antipolar orthorhombic (Pbca) HfO2 with Mg on 6.25% of the cation sites and compensating vacancies on 3.12% of the O sites, clamped to the polar phase's (111) plane at 0% biaxial strain, in its own lowest orientation, one quasi-random Hf30Mg2O62 cell; HSE06 on r²SCAN+rVV10 geometries (remark: not checked against measurements); theoretical energy band gap (counting any defect levels) 5.6 eV